First-principles data

Calculations on Ge2 La1 Ni2 Zr1 [P-3m1] with DFT-PBEsol yield a ΔHf of -0.8 eV per atom.